With r2SCAN meta-GGA, we obtain for Co13Al11 (space group P4/mmm) a volume of 11.4 A^3/atom.
With r2SCAN meta-GGA, we obtain for Tb$_8$P$_2$Se$_7$ (space group No. 162) a G of 48 GPa and a Young's modulus E of 118 GPa.
With HSE06 hybrid DFT, we obtain for Ruddlesden-Popper Ba$_2$SnO$_4$ (space group No. 139) a magnetic moment per atom of 0.00 μB per atom.
Calculations on Sr$_6$La$_2$Al$_4$O$_{15}$(110) (space group No. 5) with r2SCAN meta-GGA yield a surface energy γ of 1.13 J/m².
With G₀W₀@PBEsol, we obtain for Cu2Ag2Sn (space group R-3m) (start: PBEsol) a G0W0/PBEsol hot-electron lifetime at 2 eV of 20.6 fs, an electron λ$_{inel}$ (2 eV, G₀W₀ on PBEsol) of 18.5 nm, a quasihole lifetime at 2 eV from one-shot GW on top of PBEsol of 26.9 fs, a hole inelastic mean free path at 2 eV (G0W0 on top of PBEsol) of 8.0 nm and an electron λ$_{inel}$ (5 eV, G₀W₀ on PBEsol) of 4.0 nm.
Calculations on (NO)(AsF$_6$) (space group No. 146) with BSE on r2SCAN yield a linear dichroism in O K-edge XAS of 15.31 Mb and a redshift of the first oxygen K-edge peak from the conduction band onset by the Bethe-Salpeter equation of 7.8 eV.
With r2SCAN meta-GGA, we obtain for CuAuO$_3$ (space group No. 9) a G of 48 GPa and a Young's modulus E of 126 GPa.
With r2SCAN meta-GGA, we obtain for Ba$_4$GaAl$_5$WO$_{16}$ (space group No. 119) a density of 4.32 g cm⁻³, a formation energy ΔE$_{cp}$ relative to the most competing phases of 16 meV per atom and an E$_{coh}$ of 6.14 eV per atom.